Relaxed structures from a DFT study of the reaction O-H* + Nb(OEt)5 → O-Nb(OEt)4* + EtOH (first ligand exchange) on α-cristobalite SiO2(101) with 4.9 single silanols per nm²

They can include metastable forms, forms that only their symmetry keeps from distorting, and reference structures, such as a clean host or a free molecule. Many lattices were held, and may come from another functional. Learned potentials proposed many of the starting structures, and made any amorphous part.

A slab (10 C, 41 H, 1 Nb, 69 O and 32 Si atoms), relaxed in r2SCAN+rVV10 with the first 40 atoms held:
153
Lattice="12.8567 0 0 -2.0524 12.6918 0 0 0 27.5" pbc="T T F"
H 7.08 2.814 6
H 3.353 5.987 6
H -0.375 9.16 6
H 8.755 12.333 6
H 1.73 0.184 6.474
H 10.859 3.357 6.474
H 7.132 6.53 6.474
H 3.405 9.703 6.474
O 5.86 1.102 7.332
O 2.133 4.275 7.332
O 11.262 7.448 7.332
O 7.535 10.621 7.332
Si 6.589 2.542 7.355
Si 2.862 5.715 7.355
Si -0.866 8.888 7.355
Si 8.264 12.061 7.355
Si 2.254 0.295 7.843
O 9.267 0.518 7.773
Si 11.383 3.467 7.843
O 5.539 3.691 7.773
Si 7.656 6.64 7.843
O 1.812 6.864 7.773
Si 3.929 9.813 7.843
O 10.941 10.037 7.773
O 0 2.816 7.898
O 9.129 5.989 7.898
O 5.402 9.162 7.898
O 1.675 12.335 7.898
Si 5.232 0.017 8.345
O 2.383 1.84 8.29
Si 1.505 3.19 8.345
O 11.512 5.013 8.29
Si 10.634 6.363 8.345
O 7.785 8.186 8.29
Si 6.907 9.536 8.345
O 4.058 11.358 8.29
O 7.806 2.577 8.414
O 4.078 5.75 8.414
O 0.351 8.923 8.414
O 9.481 12.096 8.414
Si 5.381 4.897 8.846
Si 9.106 1.718 8.855
O 10.408 2.675 8.867
O 6.683 5.85 8.864
Si 1.65 8.067 8.858
O 2.955 9.02 8.864
Si 10.774 11.235 8.85
O -0.775 12.187 8.869
O 5.232 0.631 9.834
O 10.67 7.009 9.821
O 6.951 10.197 9.813
O 1.541 3.785 9.851
O 5.199 4.34 10.347
O 10.505 10.648 10.328
O 8.919 1.149 10.36
O 1.465 7.503 10.362
O 9.272 5.291 11.222
O 5.482 8.516 11.178
Si 6.278 9.924 11.243
Si 4.581 0.405 11.294
O 0.098 2.116 11.285
Si 0.898 3.527 11.309
Si 10.019 6.729 11.263
O 1.748 11.686 11.336
O 3.613 1.65 11.627
O -0.116 4.744 11.639
O 8.965 7.9 11.615
O 5.255 11.123 11.591
Si 11.055 10.799 11.843
Si 9.411 1.332 11.894
Si 5.689 4.574 11.87
Si 1.946 7.711 11.899
O -0.335 10.15 11.929
O 10.876 0.708 12.132
O 7.161 3.952 12.105
O 3.428 7.105 12.12
O 9.513 2.889 12.308
O 5.824 6.138 12.259
Si 4.969 7.504 12.343
O 2.052 9.265 12.315
O -1.664 12.355 12.257
O 5.787 0.44 12.377
Si 12.431 1.048 12.393
Si 8.711 4.288 12.371
O 11.184 6.754 12.385
O 7.434 9.921 12.375
Si 1.145 10.61 12.406
O 2.027 3.52 12.473
Si 8.743 9.041 12.746
Si 5.031 12.255 12.719
O 8.368 0.533 12.848
Si 3.416 2.747 12.811
O 4.633 3.818 12.82
Si -0.354 5.893 12.756
O 0.918 6.886 12.844
O 10.028 10.017 12.829
O 8.925 4.995 13.83
O 5.194 8.253 13.78
O -0.223 1.676 13.886
O 1.039 11.228 13.872
H 6.466 2.589 14.027
H 6.095 8.222 14.136
O 4.741 11.466 14.137
H 9.835 4.965 14.164
O -0.729 5.205 14.189
O 8.37 8.332 14.167
H 4.951 10.518 14.196
H 0.661 1.574 14.264
O 3.262 2.063 14.263
H 8.696 7.433 14.302
H -0.278 4.383 14.412
H 7.716 11.565 14.524
H 1.722 11.345 14.579
H 4.054 1.638 14.665
C 6.564 2.316 15.082
O 5.797 1.136 15.306
H 7.625 2.112 15.273
C 8.1 11.675 15.54
H 9.187 11.787 15.48
H 9.75 1.106 15.617
H 2.073 0.071 15.833
H 5.03 3.669 15.778
H 6.668 4.35 15.767
C 6.084 3.447 15.968
H 7.869 10.768 16.102
O 2.43 11.597 16.067
C 9.543 0.201 16.206
H 3.108 9.197 16.245
O 8.149 0.06 16.342
Nb 4.29 12.203 16.319
H 4.63 8.303 16.358
O 4.795 10.334 16.549
H 0.783 10.548 16.697
C 4.068 9.145 16.78
C 0.407 12.669 16.85
H 6.197 3.184 17.023
C 1.324 11.468 16.954
H 3.002 0.893 17.102
H 9.97 0.352 17.206
H -0.435 12.561 17.54
H 1.704 11.368 17.978
O 5.996 0.033 18.102
C 3.836 8.93 18.263
H 3.279 8.004 18.43
H 7.491 1.284 18.741
H 3.266 9.76 18.689
H 4.789 8.862 18.794
H 6.193 11.6 19.027
C 6.82 0.517 19.149
C 5.564 12.086 19.778
H 6.167 0.997 19.888
H 4.9 11.332 20.206
H 6.205 12.477 20.574

A slab (10 C, 41 H, 1 Nb, 69 O and 32 Si atoms), relaxed in r2SCAN+rVV10 with the first 40 atoms held:
153
Lattice="12.8567 0 0 -2.0524 12.6918 0 0 0 27.5" pbc="T T F"
H 7.08 2.814 6
H 3.353 5.987 6
H -0.375 9.16 6
H 8.755 12.333 6
H 1.73 0.184 6.474
H 10.859 3.357 6.474
H 7.132 6.53 6.474
H 3.405 9.703 6.474
O 5.86 1.102 7.332
O 2.133 4.275 7.332
O 11.262 7.448 7.332
O 7.535 10.621 7.332
Si 6.589 2.542 7.355
Si 2.862 5.715 7.355
Si -0.866 8.888 7.355
Si 8.264 12.061 7.355
Si 2.254 0.294 7.843
O 9.266 0.518 7.774
Si 11.383 3.467 7.843
O 5.539 3.691 7.774
Si 7.656 6.64 7.843
O 1.812 6.864 7.774
Si 3.929 9.813 7.843
O 10.942 10.037 7.774
O 0 2.816 7.898
O 9.129 5.989 7.898
O 5.402 9.162 7.898
O 1.675 12.335 7.898
Si 5.232 0.017 8.345
O 2.383 1.84 8.29
Si 1.505 3.19 8.345
O 11.512 5.013 8.29
Si 10.634 6.363 8.345
O 7.785 8.186 8.29
Si 6.907 9.536 8.345
O 4.058 11.358 8.29
O 7.806 2.577 8.414
O 4.078 5.75 8.414
O 0.351 8.923 8.414
O 9.48 12.096 8.414
Si 10.775 11.239 8.846
Si 9.108 1.717 8.854
O 10.407 2.677 8.866
Si 5.378 4.894 8.853
O 6.682 5.848 8.867
Si 1.65 8.067 8.853
O 2.956 9.019 8.868
O -0.773 12.189 8.868
O 5.24 0.632 9.845
O 1.54 3.841 9.817
O 10.638 6.994 9.833
O 6.979 10.168 9.819
O 10.521 10.662 10.33
O 8.943 1.13 10.352
O 5.186 4.336 10.359
O 1.441 7.506 10.355
O 0.109 2.136 11.207
O 5.491 8.521 11.234
Si 4.619 0.378 11.317
Si 0.873 3.564 11.252
O 9.211 5.346 11.301
Si 10.001 6.762 11.297
Si 6.308 9.923 11.255
O 1.765 11.663 11.29
O 5.293 11.144 11.535
O -0.161 4.754 11.597
O 3.627 1.599 11.696
O 8.993 7.968 11.663
Si 11.081 10.843 11.835
Si 9.433 1.344 11.883
Si 5.672 4.54 11.891
Si 1.944 7.677 11.884
O -0.319 10.165 11.933
O 10.909 0.74 12.142
O 7.133 3.895 12.126
O 3.426 7.064 12.061
O -1.611 12.406 12.224
O 9.527 2.911 12.254
O 5.799 6.1 12.297
O 2.051 9.229 12.336
O 5.806 0.361 12.422
Si 12.468 1.092 12.351
O 2.028 3.582 12.378
Si 8.677 4.277 12.399
O 11.189 6.765 12.396
Si 4.96 7.477 12.358
O 7.449 9.935 12.396
Si 1.179 10.597 12.365
Si -0.364 5.879 12.748
Si 5.099 12.206 12.738
O 8.389 0.559 12.84
Si 3.357 2.76 12.797
O 0.923 6.857 12.839
Si 8.788 9.113 12.799
O 10.059 10.11 12.847
O 4.624 3.77 12.853
O -0.127 1.773 13.816
O 5.208 8.119 13.834
O 1.208 11.3 13.815
O 8.821 4.881 13.901
H 5.085 9.077 13.935
H 0.8 1.768 14.104
O 4.972 11.293 14.069
H 6.16 2.131 14.179
H 9.713 5.11 14.194
O -0.687 5.153 14.171
O 2.993 2.164 14.258
H -0.403 4.234 14.257
O 8.629 8.491 14.286
H 7.836 7.965 14.435
H 1.575 10.852 14.603
H 3.707 1.723 14.776
H 4.948 11.645 14.987
H 2.902 8.838 15.106
H -0.927 11.95 15.176
C 6.224 1.947 15.255
H 7.132 1.361 15.443
O 5.082 1.162 15.625
H 7.088 3.86 15.683
H 5.323 3.81 15.835
C 6.244 3.25 16.018
C 3.172 9.35 16.035
H 4.238 9.597 15.99
O 2.422 10.565 16.084
H 6.905 10.529 16.208
C -1.272 12.093 16.203
H 10.543 12.424 16.175
H 1.569 1.409 16.4
H -1.22 11.132 16.722
O 4.682 11.982 16.657
Nb 2.761 12.328 16.78
O 2.989 0.043 16.899
C 1.635 0.436 16.903
H 8.543 0.17 17.052
H 6.341 3.072 17.094
H 3.449 7.56 17.179
C 2.872 8.487 17.239
H 1.811 8.232 17.28
C 6.655 10.722 17.255
C 5.884 12.017 17.405
H 6.071 9.879 17.635
H 7.589 10.773 17.821
H 1.32 0.575 17.946
H 3.145 9.006 18.163
H 5.622 12.204 18.455
H 3.703 2.115 18.732
O 3.05 12.5 18.651
H 1.186 12.483 19.537
C 4.224 0.252 19.68
C 4.119 1.761 19.68
H 5.103 2.215 19.816
H 3.466 2.1 20.489
H 2.582 12.58 20.629

A slab (8 C, 35 H, 1 Nb, 68 O and 32 Si atoms), relaxed in r2SCAN+rVV10 with the first 40 atoms held:
144
Lattice="12.8567 0 0 -2.0524 12.6918 0 0 0 27.5" pbc="T T F"
H 7.08 2.814 6
H 3.353 5.987 6
H -0.375 9.16 6
H 8.755 12.333 6
H 1.73 0.184 6.474
H 10.859 3.357 6.474
H 7.132 6.53 6.474
H 3.405 9.703 6.474
O 5.86 1.102 7.332
O 2.133 4.275 7.332
O 11.262 7.448 7.332
O 7.535 10.621 7.332
Si 6.589 2.542 7.355
Si 2.862 5.715 7.355
Si -0.866 8.888 7.355
Si 8.264 12.061 7.355
Si 2.254 0.295 7.843
O 9.267 0.518 7.773
Si 11.383 3.467 7.843
O 5.539 3.691 7.773
Si 7.656 6.64 7.843
O 1.812 6.864 7.773
Si 3.929 9.813 7.843
O 10.941 10.037 7.773
O 0 2.816 7.898
O 9.129 5.989 7.898
O 5.402 9.162 7.898
O 1.675 12.335 7.898
Si 5.232 0.017 8.345
O 2.383 1.84 8.29
Si 1.505 3.19 8.345
O 11.512 5.013 8.29
Si 10.634 6.363 8.345
O 7.785 8.186 8.29
Si 6.907 9.536 8.345
O 4.058 11.358 8.29
O 7.806 2.577 8.414
O 4.078 5.75 8.414
O 0.351 8.923 8.414
O 9.481 12.096 8.414
Si 1.648 8.063 8.845
Si 10.783 11.239 8.85
Si 9.107 1.719 8.854
O 10.407 2.676 8.866
Si 5.377 4.894 8.857
O 6.683 5.845 8.865
O 2.953 9.018 8.868
O -0.774 12.197 8.864
O 5.249 0.67 9.82
O 1.531 3.839 9.819
O 10.627 6.99 9.835
O 6.943 10.167 9.829
O 1.421 7.453 10.321
O 10.61 10.66 10.347
O 8.932 1.132 10.354
O 5.173 4.352 10.367
O 0.065 2.174 11.22
O 5.503 8.47 11.225
O 1.747 11.698 11.225
Si 4.579 0.424 11.265
Si 0.853 3.59 11.254
O 9.2 5.34 11.303
Si 9.981 6.761 11.296
Si 6.282 9.887 11.269
O 3.581 1.637 11.622
O -0.171 4.793 11.587
O 5.24 11.085 11.598
O 8.975 7.975 11.653
Si 1.928 7.671 11.839
Si 9.407 1.338 11.891
Si 5.646 4.549 11.906
Si -1.751 10.884 11.873
O 3.395 7.034 12.045
O 7.109 3.905 12.124
O -0.289 10.255 12.131
O 10.885 0.751 12.161
O 2.075 9.238 12.18
O -1.628 12.454 12.235
O 9.478 2.899 12.281
O 5.773 6.102 12.336
O 5.769 0.424 12.369
Si 12.439 1.132 12.37
O 2.003 3.606 12.389
Si 8.649 4.283 12.408
O 11.16 6.78 12.404
Si 4.917 7.475 12.376
O 7.427 9.93 12.409
Si 1.271 10.629 12.357
Si -0.381 5.908 12.746
Si 5.021 12.242 12.7
O 8.368 0.504 12.826
Si 3.326 2.756 12.775
O 0.889 6.911 12.822
Si 8.786 9.122 12.79
O 10.039 10.14 12.829
O 4.597 3.757 12.854
O -0.159 1.809 13.833
O 5.108 8.209 13.805
O 1.612 11.255 13.796
O 8.795 4.909 13.899
H 0.767 1.803 14.128
O 4.685 11.479 14.14
O 2.958 2.069 14.191
H 9.689 5.105 14.208
O -0.677 5.185 14.174
H 5.157 10.637 14.244
H -0.389 4.269 14.27
O 8.675 8.507 14.284
H 4.347 8.642 14.287
H 6.392 2.413 14.403
H 7.956 7.888 14.446
H 3.602 1.43 14.592
H 2.708 7.4 14.876
H -0.651 9.562 14.904
O 3.198 9.378 15.143
H 1.336 8.456 15.202
H 7.428 1.246 15.253
O 4.767 0.536 15.41
C 6.686 2.035 15.386
H -0.405 11.985 15.405
C 2.375 8.252 15.483
Nb 2.634 11.279 15.481
H 10.761 10.152 15.72
C -1.026 9.964 15.848
H 7.158 2.856 15.934
C 5.486 1.525 16.152
C -0.316 11.248 16.213
H 6.466 11.838 16.224
H 4.783 2.342 16.355
O 1.074 11.013 16.466
H -0.897 9.212 16.63
H 5.215 9.72 16.767
O 3.898 11.273 16.897
C 2.478 7.913 16.955
H 5.79 1.084 17.109
H -0.73 11.684 17.129
H 1.852 7.045 17.181
H 3.51 7.672 17.223
C 6.273 11.551 17.26
C 5.066 10.638 17.357
H 2.141 8.751 17.571
H 7.16 11.04 17.645
H 6.115 12.46 17.846
H 4.896 10.335 18.398

A slab (8 C, 35 H, 1 Nb, 68 O and 32 Si atoms), relaxed in r2SCAN+rVV10 with the first 40 atoms held:
144
Lattice="12.8567 0 0 -2.0524 12.6918 0 0 0 27.5" pbc="T T F"
H 7.08 2.814 6
H 3.353 5.987 6
H -0.375 9.16 6
H 8.755 12.333 6
H 1.73 0.184 6.474
H 10.859 3.357 6.474
H 7.132 6.53 6.474
H 3.405 9.703 6.474
O 5.86 1.102 7.332
O 2.133 4.275 7.332
O 11.262 7.448 7.332
O 7.535 10.621 7.332
Si 6.589 2.542 7.355
Si 2.862 5.715 7.355
Si -0.866 8.888 7.355
Si 8.264 12.061 7.355
Si 2.254 0.295 7.843
O 9.267 0.518 7.773
Si 11.383 3.467 7.843
O 5.539 3.691 7.773
Si 7.656 6.64 7.843
O 1.812 6.864 7.773
Si 3.929 9.813 7.843
O 10.941 10.037 7.773
O 0 2.816 7.898
O 9.129 5.989 7.898
O 5.402 9.162 7.898
O 1.675 12.335 7.898
Si 5.232 0.017 8.345
O 2.383 1.84 8.29
Si 1.505 3.19 8.345
O 11.512 5.013 8.29
Si 10.634 6.363 8.345
O 7.785 8.186 8.29
Si 6.907 9.536 8.345
O 4.058 11.358 8.29
O 7.806 2.577 8.414
O 4.078 5.75 8.414
O 0.351 8.923 8.414
O 9.481 12.096 8.414
Si 9.105 1.717 8.86
O 10.407 2.675 8.866
Si 5.377 4.893 8.855
O 6.682 5.847 8.865
Si 1.652 8.067 8.851
O 2.956 9.02 8.865
Si 10.783 11.237 8.857
O -0.776 12.197 8.864
O 5.221 0.671 9.818
O 1.513 3.848 9.812
O 10.644 6.991 9.832
O 6.942 10.192 9.815
O 1.457 7.493 10.347
O 8.918 1.148 10.368
O 5.178 4.338 10.361
O 10.609 10.657 10.357
O 0.03 2.194 11.224
Si 0.817 3.612 11.24
O 5.462 8.513 11.183
Si 6.244 9.932 11.237
Si 4.54 0.454 11.265
O 9.177 5.336 11.263
Si 9.963 6.756 11.27
O 1.697 11.733 11.256
O -0.21 4.823 11.548
O 3.554 1.688 11.596
O 8.947 7.972 11.592
O 5.202 11.124 11.554
Si 9.361 1.344 11.918
Si 5.619 4.557 11.905
Si 1.907 7.736 11.884
Si 11.063 10.887 11.899
O 10.844 0.781 12.199
O 7.088 3.949 12.176
O 3.385 7.135 12.153
O -0.329 10.297 12.207
O -1.702 12.462 12.247
O 9.431 2.908 12.317
O 5.751 6.125 12.281
O 2.02 9.297 12.254
O 5.746 0.472 12.351
Si 12.401 1.158 12.384
O 1.969 3.663 12.367
Si 8.638 4.31 12.407
O 11.115 6.788 12.41
Si 4.934 7.512 12.352
O 7.388 9.958 12.381
Si 1.23 10.703 12.435
Si -0.41 5.92 12.725
Si 8.719 9.102 12.734
Si 4.962 12.245 12.695
O 8.321 0.498 12.842
Si 3.277 2.79 12.763
O 0.856 6.924 12.814
O 9.983 10.104 12.829
O 4.557 3.791 12.853
O -0.166 1.854 13.832
O 5.192 8.268 13.783
O 1.576 11.381 13.84
O 8.878 5.01 13.864
H 0.766 1.83 14.115
O -0.721 5.162 14.135
H 6.107 8.227 14.107
H 4.822 10.47 14.067
O 4.58 11.415 14.08
O 2.873 2.098 14.159
H -0.377 4.265 14.237
H 9.789 4.971 14.19
O 8.36 8.379 14.154
H 8.706 7.489 14.293
H 6.469 2.428 14.363
H 3.546 1.471 14.584
H 2.672 7.671 14.684
H -0.817 11.884 14.86
H 0.334 8.542 15.056
O 4.669 0.708 15.324
H 7.34 1.252 15.368
C 6.65 2.1 15.389
O 2.766 9.536 15.511
C 2.388 8.187 15.608
Nb 2.591 11.415 15.56
H 7.133 2.92 15.93
H 0.605 7.016 15.912
C 0.898 8.068 15.865
C -1.148 11.839 15.9
H 10.831 12.482 16.01
C 5.351 1.717 16.066
H 4.688 2.59 16.132
H -1.438 10.81 16.128
H 5.367 9.336 16.288
H 5.99 11.78 16.266
H 2.964 7.725 16.422
H 2.295 0.651 16.597
O 1.107 11.483 16.701
H 0.632 8.557 16.804
O 4.019 11.612 16.795
C -0.044 12.306 16.824
H 5.538 1.351 17.082
C 5.373 11.353 17.07
C 5.638 9.865 17.204
H 6.698 9.691 17.409
H -0.36 12.26 17.872
H 5.048 9.444 18.021
H 5.634 11.877 17.998

A slab (8 C, 35 H, 1 Nb, 68 O and 32 Si atoms), relaxed in r2SCAN+rVV10 with the first 40 atoms held:
144
Lattice="12.8567 0 0 -2.0524 12.6918 0 0 0 27.5" pbc="T T F"
H 7.08 2.814 6
H 3.353 5.987 6
H -0.375 9.16 6
H 8.755 12.333 6
H 1.73 0.184 6.474
H 10.859 3.357 6.474
H 7.132 6.53 6.474
H 3.405 9.703 6.474
O 5.86 1.102 7.332
O 2.133 4.275 7.332
O 11.262 7.448 7.332
O 7.535 10.621 7.332
Si 6.589 2.542 7.355
Si 2.862 5.715 7.355
Si -0.866 8.888 7.355
Si 8.264 12.061 7.355
Si 2.254 0.295 7.843
O 9.267 0.518 7.773
Si 11.383 3.467 7.843
O 5.539 3.691 7.773
Si 7.656 6.64 7.843
O 1.812 6.864 7.773
Si 3.929 9.813 7.843
O 10.941 10.037 7.773
O 0 2.816 7.898
O 9.129 5.989 7.898
O 5.402 9.162 7.898
O 1.675 12.335 7.898
Si 5.232 0.017 8.345
O 2.383 1.84 8.29
Si 1.505 3.19 8.345
O 11.512 5.013 8.29
Si 10.634 6.363 8.345
O 7.785 8.186 8.29
Si 6.907 9.536 8.345
O 4.058 11.358 8.29
O 7.806 2.577 8.414
O 4.078 5.75 8.414
O 0.351 8.923 8.414
O 9.481 12.096 8.414
Si 1.652 8.067 8.849
Si 9.105 1.718 8.86
O 10.407 2.675 8.866
Si 5.377 4.893 8.855
O 6.681 5.847 8.865
O 2.955 9.021 8.865
Si 10.783 11.237 8.857
O -0.776 12.198 8.864
O 5.217 0.666 9.82
O 1.509 3.851 9.81
O 10.643 6.996 9.83
O 6.94 10.195 9.815
O 1.455 7.482 10.34
O 8.922 1.149 10.368
O 5.179 4.339 10.362
O 10.621 10.654 10.358
O 0.036 2.201 11.232
Si 0.815 3.623 11.241
O 5.45 8.527 11.181
Si 6.24 9.941 11.237
Si 4.541 0.473 11.273
O 9.17 5.346 11.257
Si 9.958 6.765 11.266
O 1.685 11.762 11.3
O -0.216 4.83 11.549
O 3.565 1.717 11.591
O 8.943 7.983 11.585
O 5.204 11.139 11.554
Si 9.367 1.353 11.917
Si 5.621 4.569 11.904
Si 1.907 7.737 11.873
Si 11.067 10.889 11.903
O 3.382 7.132 12.145
O 10.849 0.791 12.203
O 7.088 3.956 12.178
O 2.028 9.305 12.213
O -0.327 10.3 12.23
O -1.699 12.465 12.242
O 9.435 2.919 12.308
O 5.757 6.139 12.27
Si 4.929 7.519 12.347
O 5.754 0.492 12.352
Si 12.408 1.162 12.389
O 1.97 3.686 12.364
Si 8.639 4.319 12.403
O 11.106 6.794 12.409
O 7.384 9.963 12.381
Si 1.234 10.699 12.453
Si -0.415 5.932 12.722
Si 8.716 9.108 12.731
Si 4.968 12.261 12.695
O 8.328 0.512 12.844
Si 3.278 2.814 12.761
O 0.848 6.938 12.806
O 9.98 10.111 12.827
O 4.557 3.814 12.859
O -0.155 1.847 13.841
O 5.179 8.271 13.781
O 8.882 5.016 13.86
O 1.593 11.319 13.885
H 0.781 1.835 14.114
O -0.724 5.185 14.139
H 6.089 8.227 14.115
H 4.806 10.487 14.072
O 4.588 11.437 14.083
O 2.868 2.113 14.151
H 9.795 4.98 14.184
O 8.362 8.382 14.15
H 6.512 2.457 14.34
H -0.358 4.3 14.261
H 8.707 7.49 14.286
H 3.551 1.497 14.577
H 2.703 7.718 14.72
H 1.196 8.659 14.776
H -0.806 11.782 14.869
O 4.691 0.757 15.296
C 2.107 8.403 15.334
H 7.363 1.299 15.38
C 6.675 2.148 15.375
O 2.863 9.57 15.563
Nb 2.628 11.466 15.586
H 7.149 2.977 15.909
C -1.129 11.767 15.912
C 5.363 1.78 16.033
H 10.827 12.383 16.001
H 4.7 2.654 16.071
H -1.381 10.739 16.184
H 6.027 11.866 16.229
H 5.447 9.412 16.286
H 2.26 0.655 16.542
H 1.14 6.852 16.461
C 1.742 7.745 16.65
O 1.14 11.526 16.722
O 4.069 11.662 16.792
C -0.041 12.311 16.812
C 5.435 11.436 17.048
H 5.529 1.432 17.06
H 2.642 7.453 17.197
C 5.727 9.955 17.192
H 1.164 8.433 17.271
H 6.793 9.802 17.382
H -0.354 12.299 17.862
H 5.156 9.531 18.021
H 5.698 11.975 17.967

A slab (8 C, 35 H, 1 Nb, 68 O and 32 Si atoms), relaxed in r2SCAN+rVV10 with the first 40 atoms held:
144
Lattice="12.8567 0 0 -2.0524 12.6918 0 0 0 27.5" pbc="T T F"
H 7.08 2.814 6
H 3.353 5.987 6
H -0.375 9.16 6
H 8.755 12.333 6
H 1.73 0.184 6.474
H 10.859 3.357 6.474
H 7.132 6.53 6.474
H 3.405 9.703 6.474
O 5.86 1.102 7.332
O 2.133 4.275 7.332
O 11.262 7.448 7.332
O 7.535 10.621 7.332
Si 6.589 2.542 7.355
Si 2.862 5.715 7.355
Si -0.866 8.888 7.355
Si 8.264 12.061 7.355
Si 2.254 0.294 7.843
O 9.266 0.518 7.774
Si 11.383 3.467 7.843
O 5.539 3.691 7.774
Si 7.656 6.64 7.843
O 1.812 6.864 7.774
Si 3.929 9.813 7.843
O 10.942 10.037 7.774
O 0 2.816 7.898
O 9.129 5.989 7.898
O 5.402 9.162 7.898
O 1.675 12.335 7.898
Si 5.232 0.017 8.345
O 2.383 1.84 8.29
Si 1.505 3.19 8.345
O 11.512 5.013 8.29
Si 10.634 6.363 8.345
O 7.785 8.186 8.29
Si 6.907 9.536 8.345
O 4.058 11.358 8.29
O 7.806 2.577 8.414
O 4.078 5.75 8.414
O 0.351 8.923 8.414
O 9.48 12.096 8.414
Si 1.65 8.064 8.846
Si 9.107 1.718 8.856
O 10.408 2.676 8.865
Si 5.377 4.892 8.854
O 6.68 5.847 8.866
O 2.952 9.022 8.869
Si 10.782 11.24 8.85
O -0.771 12.194 8.868
O 5.234 0.69 9.805
O 1.551 3.841 9.82
O 10.635 6.997 9.832
O 6.918 10.158 9.832
O 1.438 7.471 10.333
O 8.941 1.134 10.355
O 5.176 4.319 10.351
O 10.605 10.671 10.354
O 0.108 2.167 11.219
Si 4.627 0.464 11.274
Si 0.885 3.588 11.262
O 9.195 5.377 11.315
Si 9.995 6.784 11.299
O 5.476 8.546 11.338
Si 6.283 9.95 11.3
O 1.85 11.701 11.298
O 3.577 1.632 11.633
O -0.142 4.789 11.594
O 5.281 11.181 11.609
O 9.009 8.012 11.652
Si 9.439 1.366 11.883
Si 5.675 4.526 11.88
Si 1.957 7.658 11.852
Si -1.747 10.888 11.876
O 10.915 0.757 12.133
O 7.136 3.874 12.092
O 3.422 7.028 12.059
O -0.269 10.262 12.101
O 9.546 2.937 12.23
O 2.099 9.228 12.226
O 5.842 0.54 12.324
O 5.816 6.089 12.258
Si 1.285 10.609 12.336
O -1.603 12.452 12.257
Si 12.461 1.135 12.367
O 2.025 3.6 12.408
Si 8.666 4.285 12.395
O 11.186 6.784 12.396
Si 4.95 7.444 12.412
O 7.473 9.991 12.391
Si -0.363 5.905 12.748
Si 5.062 12.318 12.743
Si 3.355 2.756 12.79
O 4.627 3.758 12.847
O 0.912 6.905 12.832
Si 8.795 9.148 12.797
O 8.413 0.586 12.86
O 10.083 10.129 12.859
O -0.158 1.821 13.831
O 1.551 11.253 13.836
O 8.771 4.868 13.904
O 5.168 7.974 13.924
H 0.762 1.827 14.138
O 4.701 11.621 14.147
O 3.024 2.071 14.218
H 9.643 5.126 14.226
O -0.66 5.186 14.176
H 6.105 2.087 14.346
H -0.404 4.259 14.26
O 8.62 8.516 14.276
H 4.571 8.639 14.327
H 7.771 8.095 14.453
H 0.886 11.067 14.513
H 3.709 1.501 14.661
H 2.256 7.824 14.846
H -0.409 12.528 15.215
O 3.326 9.511 15.328
O 5.007 0.688 15.396
C 6.035 1.691 15.367
H 7.005 1.238 15.611
Nb 3.376 11.44 15.567
C 2.471 8.445 15.723
H 6.476 11.222 16.038
H 4.744 3.254 16.104
H 1.524 8.874 16.079
H -0.938 11.119 16.179
C -0.563 12.147 16.23
C 5.71 2.8 16.343
H 6.477 3.578 16.286
H 4.07 7.198 16.45
O 1.714 11.365 16.53
H 0.71 0.072 16.687
C 3.129 7.622 16.81
O 4.649 11.549 16.926
H 3.16 0.557 17.05
C 5.989 11.057 17.007
C 0.715 12.223 17.044
H 2.471 6.8 17.107
H 5.939 9.975 17.181
H 5.675 2.415 17.366
H 3.331 8.241 17.688
H 8.828 0.143 17.932
C 6.725 11.76 18.122
H 0.527 11.923 18.082
H 7.745 11.373 18.191
H 6.225 11.599 19.079
